crystal	case	method	remark	result
N occupying the oxygen site in underdense a-InGaZnO4 (ρ = 5.24 g cm⁻³)	at an O site with original bond lengths of 1.82 and 1.89 Å (Ga–O) and 2.03 Å (Zn–O)	r²SCAN	a learned potential made the glass; not checked against measurements, and a related check on crystals missed; a single hole may be bound too weakly; one site in one model; the holes would rather be in the valence band	transition level below conduction band (+1/0) 1.35 eV; transition level above valence band (+1/0) -0.11 eV
substitutional N at the O site in a-InGaZnO with In:Ga:Zn = 10:1:1	O site originally coordinated by Ga (1.84 Å) and two In (2.04 and 2.14 Å)	HSE06 (relaxed in HSE06)	a learned potential made the glass; not checked against measurements, and a related check on crystals missed; one site in one model	transition level below conduction band (+1/0) 0.54 eV; transition level below conduction band (0/-1) 0.73 eV; transition level above valence band (+1/-1) 1.48 eV; transition level above valence band (+1/0) 1.57 eV; transition level above valence band (0/-1) 1.38 eV
substitutional N at the O site in a-InGaZnO with In:Ga:Zn = 1:1:2	oxygen site, nearest neighbors in the defect-free cell: Ga 1.90 Å, Zn 2.08 Å, In 2.09 Å, Zn 2.25 Å	r²SCAN	a learned potential made the glass; not checked against measurements, and a related check on crystals missed; the RPA puts such levels lower in energy; one site in one model	transition level below conduction band (+1/-1) 1.29 eV
substitutional N at the O site in a-InGaZnO with In:Ga:Zn = 1:4:1	at an O site with original bond lengths of 1.82 and 1.83 Å (Ga–O) and 2.02 Å (Zn–O)	HISS	a learned potential made the glass; not checked against measurements, and a related check on crystals missed; one site in one model; includes a lasting rearrangement of the glass	transition level below conduction band (+1/-1) 1.33 eV; transition level above valence band (+1/-1) 2.61 eV